Calculated properties

Calculations on ScIn2N3 [Cmc21] with PET-OMat-S+D3(BJ) (machine-learned potential) yield a polycrystalline shear modulus in the Voigt-Reuss-Hill approximation of 47.79 GPa, an aggregate Young's modulus Y (VRH) of 127.8 GPa, a Poisson's ratio from the Hill-averaged bulk and shear moduli of 0.337, a longitudinal acoustic velocity (polycrystalline average) of 5.808 km s⁻¹, a transverse elastic wave velocity in the polycrystal of 2.884 km s⁻¹ and a Debye temperature (elastic) of 388.6 K.
Calculations on SrCaRu2O6 [I-42m, no. 121] with r2SCAN yield a magnetic moment per atom of 0.4 μB/atom.
With Stillinger-Weber (force field), we obtain for the zincblende cadmium telluride (110) surface [F-43m, no. 216] (7.0 Å film) a surface formation energy of 0.6 J/m2.
Calculations on Ni at the Mn position in CaMn2O4 [Fddd, no. 70] (1 in 8) with PBE yield a unit cell dimension a of 6.988 Å, a cell length b of 9.125 Å, a lattice constant c of 10.46 Å, an average distance from the dopant site to its 4 nearest neighbors of 2.105 Å and a change in average atomic volume of -2.039 %.
With PBE+D3(BJ), we obtain for an isolated sheet of niobium oxide diiodide [C2, no. 5] (1 layer) a conduction band minimum below the vacuum level of 4.4 eV.
With PBE+D3, we obtain for a neutral F vacancy defect (4-fold site) in ordered Mg0.5Cd0.5F2 [Cmmm, no. 65] (under +1.5% of biaxial strain in the (010) plane ({110} on the underlying tetragonal axes), 24-atom cell) (remark: doubtful) a net spin magnetic moment per cell of 0.000 μB and a largest atomic spin magnetic moment of 0.000 μB.
With MACE-MPA-0 (machine-learned potential), we obtain for As at the Sn position in ordered Si0.5Ge0.375Sn0.125 [P3m1, no. 156] (1 in 4) a substitutional energy of -0.3 eV.
With PET-OMat-S+D3(BJ) (machine-learned potential), we obtain for neutral Zn on the In site (5-fold site) in CdZn2In2O6 [R3m, no. 160] (44-atom cell, from the pure elements) a defect formation energy of 0.8 eV.
With PBEsol, we obtain for the TiNi2Al3 (10-10) surface [P-3m1, no. 164] (9.7 Å film) a density of electronic states g(E) within roughly 0.2 eV on either side of the Fermi level of 0.730 states/eV per atom.
With rev-vdW-DF2, we obtain for GeGa2Te4 [R3m, no. 160] a unit cell dimension a of 4.074 Å, a lattice constant c of 39.59 Å, a mass per unit volume of 6.324 g cm⁻³, a mean NN distance of 2.801 Å and an average interlayer spacing of 13.20 Å.
With revTPSS, we obtain for the diaspore-type HGaO2 (010) surface (4.5 Å film) a conduction band minimum below the vacuum level of 5.4 eV.
With r2SCAN+rVV10, we obtain for Pt2Ni2SiGe3 [Pm, no. 6] a density of electronic states g(E) within roughly 0.4 eV on either side of the Fermi level of 0.317 states/eV per atom.
With MACE-MPA-0 (machine-learned potential), we obtain for Ba2TiNbO6 [P4/mmm, no. 123] a cell volume per atom of 14 Å3/atom.
Calculations on the (010) surface of C54 TiSi2 [Fddd] (4.1 Å film) with PBEsol yield a surface formation energy of 2.2 J/m2.
Calculations on a neutral P vacancy defect (next to 3 Al and 1 Ga) in AlGa3N2P2 [P3m1, no. 156] (under +2.4% of biaxial strain in the (0001) plane, 32-atom cell) with LDA yield a density of electronic states g(E) within roughly 0.4 eV on either side of the Fermi level of 0.097 states/eV per atom.
With r2SCAN, we obtain for the ordered GaAs0.5Sb0.5 (11-20) surface [P3m1, no. 156] (6.3 Å film) a conduction band minimum below the vacuum level of 4.5 eV.
With LDA, we obtain for the wurtzite cadmium(II) oxide (11-20) surface [P6_3mc, no. 186] (3.6 Å film) (remark: doubtful: it includes the strain energy of another functional's geometry) a surface formation energy of 0.9 J/m2. In experiments on CdO (Fm-3m), the mean surface energy is 0.5 J/m² (rough surface enthalpy from heat of dissolution of powder, heat of solution calorimetry).
Calculations on the ordered PbS0.75Se0.25 (11-20) surface [R-3m, no. 166] (10.5 Å film) with PBEsol yield a work function φ of 4.4 eV.
Calculations on the ordered NiGe0.5Si0.5 (100) surface [P2_1, no. 4] (18.2 Å film) with RPBE (remark: doubtful: it includes the strain energy of another functional's geometry) yield a surface formation energy of 0.3 J/m2.
Calculations on Sn3Si2GeO12 [P1, no. 1] with PBE yield a formation energy from the elements of -1.8 eV/atom.
With r2SCAN, we obtain for NbCrN [P4/nmm, no. 129] a density of electronic states g(E) within roughly 0.4 eV on either side of the Fermi level of 0.360 states/eV per atom.
Calculations on the ordered Zr0.5Ti0.5Si2 (110) surface [F222, no. 22] (8.6 Å film) with PBE yield a mean NN distance of 2.546 Å, a separation of the film's two opposite outermost atomic planes of 7.719 Å and a shortest interatomic distance of 2.448 Å.
Calculations on CdCl2 [Pnnm] with r2SCAN yield a unit cell dimension a of 6.017 Å, a cell length b of 6.360 Å, a lattice constant c of 3.909 Å, a mass per unit volume of 4.069 g cm⁻³, a mean NN distance of 2.621 Å and a shortest interatomic distance of 2.621 Å. Experimentally, CdCl2 (R-3m) has a density of 4.047 g/cm³ (298 K, specific gravity).
With rev-vdW-DF2, we obtain for a neutral O interstitial in PtTe [R-3m, no. 166] (28-atom cell) a density of electronic states g(E) within roughly 0.4 eV on either side of the Fermi level of 0.447 states/eV per atom.